DFT results

PBE gives In5GaSbPAs4 (Pm) a mean P–neighbor distance (4 nearest neighbors) of 2.588 Å and a mean Sb–neighbor distance (4 nearest neighbors) of 2.801 Å.
Experiment gives SnO (P4/nmm) a band gap of 0.7 eV. LDA predicts that tin monoxide (Pmn2_1) has a calculated energy band gap of 1.3 eV.
PBEsol+D3(BJ) gives a film with its surfaces parallel to the (11-20) planes of LaGa2 (ca. 8 Å thick, outermost gallium exchanged for silicon) a workfunction of 3.9 eV.
PBE+D3(BJ) gives Bi substituting for Hf in HfTaTe4 (P-3m1) (1 in 4) a density of states within about 0.4 eV of the Fermi energy of 0.479 states/eV per atom.
PBEsol gives the (110) face of Ni2ZnCu (Fm-3m) (film thickness 4.0 Å) (remark: doubtful) a density of states within about 0.2 eV of the Fermi energy of 0.919 states/eV per atom.
PBE predicts that the (110) surface of AgO4I (I-42m) (7.4 Å film) has an electron affinity of 6.3 eV.
r²SCAN predicts that a free-standing 2D crystal of ordered Hf0.5Zr0.5STe0.5Se0.5 (remark: doubtful: it includes the strain energy of another functional's geometry) has a formation energy per atom of -1.5 eV atom⁻¹.
PBEsol predicts that the (001) surface of Ti2CN (Pmmn) (12.0 Å film) has an average nearest-neighbour interatomic distance of 2.075 Å, a film thickness (nucleus to nucleus) of 10.52 Å and a closest atom–atom distance of 1.998 Å.
PBE predicts that Se substituting for As in ZB indium arsenide (sublattice concentration 1/16) has a cell parameter a of 6.199 Å, a mean distance between the dopant and its 4 nearest neighbours of 2.788 Å and a relative change in volume per atom of 1.246 %.
LDA predicts that the (110) face of half-Heusler MgCuSn (film thickness 8.7 Å) has a calculated energy band gap of 0.0 eV.
PBEsol predicts that the (100) face of TiSi2-type titanium digermanide (film thickness 7.5 Å) has an average nearest-neighbour interatomic distance of 2.548 Å, a film thickness (nucleus to nucleus) of 6.287 Å and a closest atom–atom distance of 2.531 Å.
SevenNet-l3i5 (machine-learned potential) predicts that TiBiScRuO6 (R3) has a θ_D^el of 313.4 K.
PBE gives a film with its surfaces parallel to the (001) planes of ScLuO3 (thickness ≈ 12 Å, indices referred to the ordered cell) a cell parameter a of 3.274 Å, a unit-cell edge length b of 12.82 Å, an average nearest-neighbour interatomic distance of 2.099 Å and a thickness between the outermost atoms of 10.39 Å.
MACE-MPA-0 (machine-learned potential) gives TiInO3 (R3c) a G_Hill of 50.51 GPa, a Hill-averaged Young's modulus of 136.8 GPa, a Γ-point frequency of the computational cell's topmost phonon branch of 578.6 cm⁻¹, a Poisson's ratio ν_H in the Hill approximation of 0.354, a longitudinal sound speed in the polycrystalline material of 6.153 km/s and a shear sound speed (polycrystalline) of 2.922 km/s.
GFN1-xTB (tight binding) predicts that a neutral native W interstitial in NbWS4 (P-6m2) (calculated in a cell of 24 atoms) has a density of states within about 0.4 eV of the Fermi energy of 0.431 states/eV per atom.
r²SCAN gives the (11-20) surface of LaY (R3m) (5.5 Å film) a surface energy σ of 1.0 J/m².